S diffusion along the coincidence interface of Rh(111) with TiN(001), surface cell ratio 16:11, misorientation 4.3°, ε1 = 2.4% and ε2 = -0.8% in TiN; RPBE (remark: the same calculation in r2SCAN missed its lab check; an idealized interface); energy barrier for migration along [-101] of the pair formed by S on a Rh site and a Rh vacancy 1.07 eV; energy barrier for migration along [1-21] of the pair formed by S on a Rh site and a Rh vacancy 1.07 eV; diffusion barrier of the S interstitial or interstitialcy along [-101] 1.26 eV; diffusion barrier of the S interstitial or interstitialcy along [1-21] 1.26 eV